DFT results

According to r²SCAN with spin–orbit coupling, rhombohedral ordered Sr0.5Ca0.5InBr3 (R3) has a valence-band spin splitting of 6 meV, a conduction-band spin splitting of 31 meV and a conduction-band spin-splitting coefficient α of 0.25 eV Å.
At the r²SCAN with spin–orbit coupling level, hexagonal Ga2S3 (gallium(III) sulfide) (P6122) shows a valence-band spin splitting of 0.00 meV and a conduction-band spin splitting of 0.00 meV.
At the r²SCAN with spin–orbit coupling level, orthorhombic Cs2Se5 (P212121) shows a valence-band spin splitting of 22 meV, a linear-in-k valence-band spin-splitting parameter of 0.23 eV Å, a conduction-band spin splitting of 20 meV and a conduction-band spin-splitting coefficient α of 0.15 eV Å.
At the r²SCAN with spin–orbit coupling level, Ba2ZnCl6 (P21/c) shows a valence-band spin splitting of 0.00 meV, a linear-in-k valence-band spin-splitting parameter of 0.00 eV Å, a conduction-band spin splitting of 0.00 meV and a conduction-band spin-splitting coefficient α of 0.00 eV Å.
According to r²SCAN with spin–orbit coupling, tetragonal PdAgNaCl6 (P42nm) has a valence-band spin splitting of 16 meV, a conduction-band spin splitting of 0.00 meV and a conduction-band spin-splitting coefficient α of 0.11 eV Å.
According to r²SCAN with spin–orbit coupling, tetragonal Ag2BaSiSe4 (I-42m) has a valence-band spin splitting of 1 meV, a linear-in-k valence-band spin-splitting parameter of 0.11 eV Å, a conduction-band spin splitting of 0.00 meV and a conduction-band spin-splitting coefficient α of 0.05 eV Å.
According to r²SCAN with spin–orbit coupling, orthorhombic NaPSe4 (Ama2) has a valence-band spin splitting of 6 meV and a conduction-band spin splitting of 34 meV.
At the r²SCAN with spin–orbit coupling level, monoclinic C8H8CuN4NaO2Se4 (P21/c) shows a valence-band spin splitting of 0.00 meV, a linear-in-k valence-band spin-splitting parameter of 0.00 eV Å, a conduction-band spin splitting of 0.00 meV and a conduction-band spin-splitting coefficient α of 0.00 eV Å.
At the r²SCAN with spin–orbit coupling level, triclinic C26H26Cd2N4O10 (P-1) shows a valence-band spin splitting of 0.00 meV, a linear-in-k valence-band spin-splitting parameter of 0.00 eV Å, a conduction-band spin splitting of 0.00 meV and a conduction-band spin-splitting coefficient α of 0.00 eV Å.
According to r²SCAN with spin–orbit coupling, orthorhombic ZrBrCl2 (Amm2) has a valence-band spin splitting of 1 meV and a conduction-band spin splitting of 0.00 meV.
At the r²SCAN with spin–orbit coupling level, monoclinic MgCa3Li2Si2N6 (C2/m) shows a valence-band spin splitting of 0.00 meV, a linear-in-k valence-band spin-splitting parameter of 0.00 eV Å, a conduction-band spin splitting of 0.00 meV and a conduction-band spin-splitting coefficient α of 0.00 eV Å.
According to r²SCAN with spin–orbit coupling, C20H13NO2 (P21) has a valence-band spin splitting of 0.00 meV and a conduction-band spin splitting of 0.00 meV.